First-principles data

crystal	symmetry	case	method	result
TiTaMoRu3	P3m1	-	hybrid DFT (HSE06)	computed band gap Eg 0.00 eV
Pb4SSe2Te	R3m	+3% biaxial strain in (11-20), no Poisson relaxation	DFT (PBEsol)	E(ε) − E(0) 17.34 meV/atom; mean in-plane stress σ∥ (positive = tensile) 2.738 GPa
HfPtPdAg	I-4m2	-	DFT (PBEsol)	mean atomic volume 16.2 Å3/atom
RbCu4P3	R-3m	-	HSE03	DOS near EF (about ±0.2 eV) 0.389 states/eV per atom
WZrS2Se2	P3m1	-0.8% isotropic strain within the (0001) plane	r2SCAN+rVV10	unit-cell edge length a 3.395 Å; unit-cell parameter c 12.76 Å; ρ_calc 6.481 g cm⁻³; mean NN distance 2.526 Å; minimum first-shell distance around Se 2.560 Å; longest center-to-vertex distance in the Se coordination polyhedron 2.653 Å
SiGe	P3m1	6 GPa	B3LYP	lowest zone-centre optic mode frequency (negative when imaginary) 63.49 1/cm
K4Cu4SeS3	Imm2	+2.4% biaxial strain in the (010) plane, other dimensions held	PET-OMAD-S+D3(BJ) (machine-learned potential)	E(ε) − E(0) 12.28 meV/atom; mean in-plane stress σ∥ (positive = tensile) 3.775 GPa
Cs2SeSO5	P1	-	DFT (r2SCAN)	ε∞ (isotropic average) 2.409; directionally averaged long-wavelength refractive index 1.552